## Si(100)-(2×1), with one H on each dimer atom, then modified (added HCl: 1.7 per nm²), recoil ejection of Cl from the surface, kick along the outward normal to the Cl atom, which has 1 Cl-Si bond to the surface and is outermost, 1.18 nm² cell at 0 K, one trajectory after a recoil of 4.899 eV
r2SCAN molecular dynamics results
maximum attractive force on the departing Cl atom: 2.59 eV/Å
Cl rise at F_max: 0.60 angstrom
exit angle relative to the surface normal as the chlorine breaks free: 12 °
lateral KE of the ejected Cl as it comes clear: 0.03 eV
lattice kinetic energy as the departing Cl atom clears the slab: 0.31 eV
Δr_max of the slab atoms as the ejected Cl comes clear: 0.26 angstrom

## ruthenium (Ru) in P6_3/mmc, aluminum impurity atom on the (0001) facet, unreconstructed, with the B step (close-packed, with a triangular microfacet), on the vicinal (01-19) surface with terraces 10.5 Å wide on average, between A and B steps in turn, one Al per 8.1 Å of step, with Al in place of a top-layer Ru atom in the terrace's middle
PBEsol results
height relative to the unrelaxed terrace: 0.08 angstrom
closest Al-Ru contact: 2.70 angstrom

## pristine TiN(100), reaction [C4H9S]* + W(CO)6 → [C4H9S]W(CO)5* + CO at a full inhibitor layer of butanethiol (bound by BuSH → C4H9S* + ½ H2; 5.6 per nm²), less one molecule per cell,, 1.78 nm² cell, gas at 10 Pa
transition-state theory on r2SCAN+rVV10 results
remark: not checked against measurements; a higher saddle may lie on the way; an unconfirmed saddle; other bonds change too; the reference layer relaxed to a lower form; with estimated vibrations
common logarithm of the rate coefficient for the reverse process (per second) at 250 °C: 4.6

## Pt (111), bare, reaction MoCl5 → MoCl4* + Cl* at a full inhibitor layer of bis(dimethylamino)dimethylsilane (bound by SiMe2(NMe2)2 → SiC6H17N2* + ½ H2; 1.2 per nm²), 1.67 nm² cell
rev-vdW-DF2//r2SCAN+rVV10 results
remark: not checked against measurements
adsorbed-product state energy with respect to the isolated reactants: -3.00 eV

## amorphous InGaZnO4 (cooled at 3 K/ps), O atom (bonded to 3 Ga; to 2 Ga and 1 Zn without the defect; 1.46 Å from the defect) at an O vacancy (charge +2; the missing O was bonded to 3 Ga; nearest metals Ga at 1.7 Å, Ga at 2.1 Å, Ga at 2.7 Å, Ga at 2.7 Å and In at 3.3 Å)
LAK on r2SCAN geometries results
remark: such values missed their lab check; a learned potential made the glass; includes a lasting rearrangement of the glass
¹⁷O quadrupole coupling constant (C_Q): 4.89 MHz

## a-SiO2 with a surface OH coverage of 4.1 per nm², reaction O-[C3H9Si]* + Ta(NMe2)5 → O-Ta(NMe2)4* + [C3H9Si]NMe2 (Ta(NMe2)5 = pentakis(dimethylamido)tantalum) at a full inhibitor layer of (dimethylamino)trimethylsilane (bound by SiMe3(NMe2) + H* → SiC3H9* + C2H7N; 2.8 per nm²), less one molecule per cell,, 1.45 nm² cell, gas at 10 Pa
transition-state theory on rev-vdW-DF2//r2SCAN+rVV10 results
remark: not checked against measurements; a higher saddle may lie on the way; one patch of a glass that a learned potential made; the slab has a lower form; with estimated vibrations
log10 of the rate constant from the adsorbed state in s⁻¹ at 250 °C: -18.6

## cadmoselite (cadmium selenide), Mo_i defect
r2SCAN+rVV10 with HSE06 band edges results
remark: a lower state may be missing; spin-orbit coupling matters here, and is left out; less sure for a partly filled d or f shell; an unsure finite-size correction
trap level Et − Ev (3+/2+): 0.84 eV
trap depth Ec − Et (3+/2+): 0.74 eV

## Mo3Si in Pm-3n
r²SCAN results
remark: not checked against measurements
bulk ballistic G/A along [1-21] (T = 300 K): 0.793 ×10¹⁵ S/m²

## the aqueous cleavage of the Si-N bond of Si(OH)3-NH2 (a cluster model of silicon nitride) by H3PO4, 3 further explicit waters, etchant at 1 mol/L, associative path
ωB97M-V/SMD//B3LYP-D4 results
remark: this method missed its lab check
ΔEel(separated reactants → reactant complex): -77.5 kJ/mol
TS1 electronic energy relative to the free reactants (Si-O bond forms): -75.2 kJ/mol
electronic energy of INT (adduct) relative to infinitely separated reactants: -113.7 kJ/mol
electronic energy of the silicon–nitrogen bond cleavage transition state (TS2) referenced to the infinitely separated reactants: -77.8 kJ/mol
electronic energy ΔE of the product complex referenced to the free reactants: -145.9 kJ/mol

## AlH* → Al* + H* on IrAl(110) (Al/Ir termination)
rev-vdW-DF2 results
remark: this method puts whole depositions too far uphill
energy change of the surface reaction, each species adsorbed on its own: -0.11 eV

## clean m-HfO2(-111), one impact of a neutral 5 eV O atom, incident along the normal, aimed at a point 0.1 Å from the highest Hf atom, on a line that passes 1.69 Å from O at the top and 0.10 Å from Hf 0.9 Å below the top, slab at 0 K
PBEsol molecular dynamics results
remark: not checked against measurements; one trajectory, not a mean
number of substrate bonds left broken: 0.00

## gaseous NbO(OMe)2, name: dimethoxooxoniobium
ωB97M-V//ωB97X-D3(BJ) results
Nb 4d character of the added electron's orbital in the geometry-optimised anion: 57 %
Nb 5s character of the added electron's orbital in the geometry-optimised anion: 37 %
r.m.s. radius of the attached electron's orbital in the geometry-optimised anion: 1.9 angstrom